| Crystal | Symmetry | System | Theory | Remark | Result | lab value |
|---|---|---|---|---|---|---|
| IrInO4 | I4_1md, No. 109 | (110) face, 9.3 Å thick film | DFT-r2SCAN | - | specific surface energy 1.33 J/m^2 | - |
| zinc aluminate spinel | Fd-3m, No. 227 | Ag-on-Al substitution, 6.25% Ag doping | DFT (LDA) | - | total magnetic moment per cell 2 μB; maximum local spin moment 0.699 μB | - |
| TiAu3Zn2 | P4/mmm, No. 123 | - | WC | - | mean density of states in a window of roughly ±0.2 eV centred on EF 0.485 states/eV per atom; spin polarization near the Fermi level 6.34 %; maximum local spin moment 0.776 μB | - |
| Y2Ga3Al3 | R-3m | neutral Y-on-Ga antisite, 32-atom cell, from the pure elements | PET-OMAD-S (machine-learned potential) | - | formation energy E_f 0.19 eV | - |
| ZrAu2Al | Fm-3m, No. 225 | (110) face, 9.3 Å thick film | DFT-r2SCAN | - | specific surface energy 1.36 J/m^2 | - |
| CoS2Cl2 | C2/m, No. 12 | P-on-S substitution (3-fold site), 1 out of 12 | DFT-r2SCAN | doubtful | total magnetic moment per cell 1 μB; maximum local spin moment 0.274 μB | - |
| SiTe2 | P21/c | sheet, 1 layer | DFT-PBEsol | - | electron affinity (EA) 3.69 eV | - |
| GaAl4As3Sb2 | I-4m2 | Sn substituting for Al (site 1 of 2), 1 in 20 | DFT-r2SCAN | - | theoretical largest energy gap near the Fermi level 0.995 eV; theoretical HOMO-LUMO energy gap ΔEHL 0.000 eV | - |
| CdCN2 (cadmium cyanamide) | R-3m, No. 166 | (10-10) face, 6.1 Å thick film | DFT-HSE06 | - | theoretical Eg (direct) 1.606 eV | - |
| Zr3MoAl2N2 | P3m1, No. 156 | - | r2SCAN+D3(BJ)-ATM | - | volume per atom 15.4 Å³/atom | - |
| MoCo2Pt | I-4m2, No. 119 | - | DFT-PBEsol | - | volume per atom 12.6 Å³/atom | - |
| MnFe2Pt8 | C2/m, No. 12 | - | DFT-r2SCAN | - | magnetization M 1.21 μ_B/atom | - |
| AuBiO2 | C2/m | neutral Bi-on-Au antisite (site 2 of 2), 32-atom cell | DD-RSH-CAM | - | theoretical HOMO-LUMO energy gap ΔEHL 0.773 eV; total magnetic moment per cell 2 μB | - |
| NpAl4 | Imma, No. 74 | (100) face, 4.4 Å thick film | DFT-PBEsol | not the ground state; doubtful: the result may have an error that comes from the set-up or the analysis | maximum local spin moment 3.694 μB | - |
| CsNa2TaS4 | I-42m, No. 121 | (100) face, 7.2 Å thick film | DFT-HSE06 | - | VBM depth below vacuum 6.36 eV | - |
| Sr2OsO6 | P-3, No. 147 | Sc-on-Sr substitution, 1 out of 6 | DFT-r2SCAN | - | cell length a 5.482 Å; c-axis lattice parameter 4.388 Å; mean distance between the dopant and its 12 nearest neighbours 2.748 Å; relative change in mean atomic volume -0.207 % | - |
| CaIn3 | P63/mmc | Sc substituting for Ca, 1 in 6 | DFT-r2SCAN | - | mean density of states in a window of roughly ±0.4 eV centred on EF 0.460 states/eV per atom | - |
| ZnGePAs | Cc, No. 9 | (010) face, 11.8 Å thick film | DFT-HSE06 | - | theoretical electronic band gap 1.25 eV | - |
| eta2-AlCu | - | Hg-on-Al substitution (next to 3 Al and 8 Cu), 20% Hg doping | DFT-HSE06 | - | mean density of states in a window of roughly ±0.4 eV centred on EF 0.201 states/eV per atom | - |
| Sr2Pt3Sn | R-3m | neutral Sr vacancy, 24-atom cell, from the pure elements | DFT (LDA) | doubtful: it includes the strain energy of another functional's geometry | formation energy E_f 2.09 eV | - |
| lonsdaleite (carbon) | P6_3/mmc, No. 194 | - | DFT-PBEsol | - | electron band mass 0.37 m_e | C (diamond, Fd-3m): electron mass 0.386 m_e (single crystal, conductivity, time-resolved cyclotron resonance) |
| Rb2Cs2Au8As3P | C222, No. 21 | - | DFT-r2SCAN | - | harmonic mean of the directional hole effective masses 0.384 m_e; median of the energy distribution of optical transitions 2.632 eV; mixing energy relative to RbCsAu4P2 and RbCsAu4As2 in the I-4m2 structure 0.969 meV per atom | - |
| VRu4Si3 | P4/mmm, No. 123 | neutral Si monovacancy (site 1 of 3), supercell of 32 atoms | DFT-PBEsol | - | mean density of states in a window of roughly ±0.4 eV centred on EF 0.380 states/eV per atom; total magnetic moment per cell 0.003 μB; maximum local spin moment 0.001 μB | - |
| zinc-blende beryllium sulfide | F-43m, No. 216 | Br-on-S substitution, 6.25% Br doping | PBE0 | - | theoretical HOMO-LUMO energy gap ΔEHL 0.000 eV | - |